{"compound": "the aqueous conversion of [In(HO2)(H2O)5]²⁺ (octahedral, singlet, ligand bound by 1 O, protonated at O) to [In(HO2)(H2O)6]²⁺ (capped octahedral, singlet, ligand bound by 1 O, protonated at O)", "system": "balanced by liquid water; ligand, in any protonation state: peroxide", "method": "ωB97M-V/SMD//B3LYP-D4 with 12 explicit outer waters and a learned potential's vibrations", "remark": "not checked against measurements; unsure by about 10 kJ/mol", "standard Gibbs energy change at 25 °C [kJ/mol]": 15.0}
{"compound": "gaseous TaPhF4⁻", "system": "doublet, anion of: tetrafluoro(phenyl)tantalum", "method": "ωB97X-D3(BJ)", "largest F-Ta-F angle [degrees]": 159}
{"compound": "BN adspecies on the Si termination of NiSi2(111)", "method": "r²SCAN+rVV10//rev-vdW-DF2", "remark": "the same calculation in rev-vdW-DF2 missed its lab check", "formation energy (against BH3(g), NH3(g) and H2(g)) [eV]": 0.02}
{"compound": "Si(100) 2×1 with both atoms of every dimer bearing one H, after 5.1 HF per nm² have adsorbed", "system": "removal of one surface atom as SiF2(g), 1.18 nm² supercell", "method": "rev-vdW-DF2//r²SCAN+rVV10", "remark": "not checked against measurements; a rebuilt layer, which a real surface needn't reach; an upper bound", "removal energy (at the easiest site found, with any ligands taken from the surface) [eV]": 1.86}
{"compound": "glassy Si4O5N2", "system": "one NH3 molecule, static structure, most stable location in one simulation box, center-to-nearest-atom distance in undisturbed glass: 2.43 Å, shortest contact: N···Si 1.84 Å", "method": "r²SCAN+rVV10", "remark": "a learned potential made the glass; bonds of the glass change", "harmonic wavenumber of the guest with the glass held still (7th highest mode) [cm-1]": 870, "harmonic wavenumber of the guest with the glass held still (8th highest mode) [cm-1]": 810, "harmonic wavenumber of the guest with the glass held still (9th highest mode) [cm-1]": 570, "harmonic wavenumber of the guest with the glass held still (10th highest mode) [cm-1]": 250, "harmonic wavenumber of the guest with the glass held still (11th highest mode) [cm-1]": 230, "harmonic wavenumber of the guest with the glass held still (12th highest mode) [cm-1]": 170}
{"compound": "CF adsorbed on Ir(111)", "method": "rev-vdW-DF2", "remark": "this method missed its lab check", "formation energy (against CH4(g), HF(g) and H2(g)) [eV]": 1.03}
{"compound": "e + AlH3(pyridine) → AlH2(pyridine) + H⁻ (dissociative attachment, gas phase)", "system": "py: pyridine", "method": "PBE0-D3(BJ)//ωB97X-D3(BJ)", "remark": "not checked against measurements", "thermochemical threshold energy at 0 K [eV]": 2.60}
{"compound": "P42/nmc tetragonal HfO2, La on 18.8% of cation sites, compensating O vacancies on 4.69% of O sites", "system": "zero external stress, random alloy modelled by one Hf26La6O61 SQS", "method": "DFT-LDA", "remark": "the same calculation in r2SCAN+rVV10 missed its lab check; the polar phase is strongly distorted; the tetragonal cell is distorted, and is tetragonal only on average", "energy relative to the polar Pca21 phase [meV per formula unit]": -48.6}
{"compound": "Si3N4(0001) (β phase) covered by NH2 at 6.0 per nm² and NH at 6.0 per nm²", "system": "etch step (*N)2(*NH)SiF + HCOOH(g) → (*N)2SiF(OCHO)···*NH2 (HCOOH adding across the Si-N back bond (to *NH)), 1.50 nm² supercell", "method": "rev-vdW-DF2//r²SCAN+rVV10", "remark": "r2SCAN+rVV10 missed its lab check on barriers; a lower path may exist", "activation barrier (from the adsorbed state) [eV]": 1.08, "transition-state energy (relative to the separated reactants) [eV]": 0.47, "reverse barrier (from an intermediate) [eV]": 0.19}
{"compound": "bare Ru(0001) surface", "system": "C atom (bonded to 2 H, O and C; one of 4 alike) of intact adsorbed Si(OEt)4, surface coverage 0.99 nm⁻²", "method": "r²SCAN ΔSCF on r²SCAN+rVV10 geometries", "remark": "its lab check passed, but had no case like this; the hole is probably overscreened in this small cell", "core-level C 1s binding energy (from the Fermi level, calibrated to one measured line) [eV]": 286.87}
{"compound": "the gas-phase reaction HN(CH3)2 + SiF(OSiH3)3 → HF + Si(OSiH3)3(N(CH3)2)", "system": "second reactant: a molecular model of a fluoride; surface modeled: silica", "method": "ωB97X-D3(BJ)", "H-N distance (reacting bond in the first reactant) [Å]": 1.01, "H-N Mayer bond order (reacting bond in the first reactant)": 0.98, "Si-F distance (reacting bond in the second reactant) [Å]": 1.58, "Si-F Mayer bond order (reacting bond in the second reactant)": 1.22, "Hirshfeld charge on the Si at the reaction site in the second reactant [e]": 0.63}
{"compound": "pre-reactive complex for gas-phase ligand exchange between TaF5 and SiH2Cl2 to form TaHF4 and SiHCl2F", "system": "total electron spin 0", "method": "PW6B95-D3(BJ)//ωB97X-D3(BJ)", "remark": "not checked against measurements", "enthalpy at 298 K relative to the separated reactants [kJ/mol]": -30.5}